HSE06 predicts that ferruccite (NaBF4) (Cmcm) (at 4.5 GPa) has a d<sub>max</sub> from F to its first coordination shell of 1.392 Å and a ΔV/V of -12.33 %.